{"compound": "Ga9NSb8", "space_group": "#1", "method": "r²SCAN", "shear modulus of elasticity [GPa]": 34, "E-modulus [GPa]": 84}
{"compound": "BaAu2As4", "space_group": "Fddd", "method": "r²SCAN+rVV10", "B_0 [GPa]": 45}